First-principles data

At the DFT (r2SCAN) level, tetragonal Ba2LuO3Br in #129 shows a conduction-band density-of-states effective mass of 0.83 m_0, an effective density of states in the conduction band at 300 K of 1.9e+19 per cm³, an energy offset of the second conduction band from the first of 0.60 eV, a valence-band hole effective mass of 1.9 m_0, a m_h* (DOS) of 4.8 m_0 and an effective valence band density of states (300 K) of 2.7e+20 per cm³.
According to DFT (r2SCAN), hexagonal HfCuGa in #186 has a plasma energy of 2.69 eV, a √⟨v_F²⟩ of 4.84 ×10⁵ m/s, an electrical resistivity times electron MFP of 35.1 ×10⁻¹⁶ Ω m², a lowest plasma frequency ω_p of 1.96 eV, a ħω_p (max) of 2.99 eV and a figure of merit ρλ along the optimal transport axis of 29.3 ×10⁻¹⁶ Ω m².
At the DFT (r2SCAN) level, tetragonal Ca2Cu4GeP3 in #115 shows a worst-axis ρ_0λ of 58.8 ×10⁻¹⁶ Ω m².
According to DFT (r2SCAN), tetragonal CaAgBiF6 in #102 has an in-plane (ab) electron effective mass of 1.7 m_0 and a conduction-band effective mass along c of 8.5 m_0.
At the DFT (r2SCAN) level, FeCu4Zn5 in P4/mmm shows an interband imaginary permittivity ε″ at 3 eV of 11 and an interband imaginary permittivity ε″ at 5 eV of 6.4.
According to r2SCAN+U, MnVO4 in Imma has an elastic shear modulus of 71.9 GPa, a tensile modulus of 182 GPa, a Poisson's ratio of 0.27, a density of 4.46 g/cm³, a bulk modulus under hydrostatic loading of 105 GPa and a universal anisotropy of 2.4.
According to DFT (r2SCAN), tetragonal LaCm4N5 in #79 has a worst-axis ρ_0λ of 641 ×10⁻¹⁶ Ω m² and a charge-current spin polarization P_j of 98 %.
According to DFT (r2SCAN), orthorhombic Sc3Ni4Ge4 in #71 has an atomic volume of 15.2 Å³/atom.
According to DFT (r2SCAN), PdAgZn2 in Fm-3m has a L* (CIELAB colour) of 95, an a* coordinate in CIELAB color space of -9, a CIE 1976 b* coordinate of 40 and a C* value in CIELAB color space of 41.
At the DFT (r2SCAN) level, VWNiIr in Pmmm shows an elastic shear modulus of 137 GPa, a tensile modulus of 356 GPa, a Poisson's ratio of 0.30, a density of 15.2 g/cm³, a bulk modulus under hydrostatic loading of 290 GPa and a universal anisotropy of 1.4.
According to DFT (r2SCAN), orthorhombic Ni3S2 in #63 (remark: metallic, and in good metals electrons carry most of the heat) has a ratio of bulk modulus to shear modulus of 2.53, a longitudinal sound velocity v_L of 5.67 km s⁻¹, a shear wave velocity of 2.88 km s⁻¹, an average speed of sound of 3.23 km s⁻¹, a T_Debye of 418 K and a lower limit of lattice thermal conductivity of 1.2 W/(m K).
According to DFT (r2SCAN), orthorhombic K2Co3S4 in #69 has an elastic shear modulus of 15.9 GPa, a tensile modulus of 40.9 GPa, a Poisson's ratio of 0.29, a density of 3.45 g/cm³, a bulk modulus under hydrostatic loading of 26.2 GPa and a universal anisotropy of 2.7.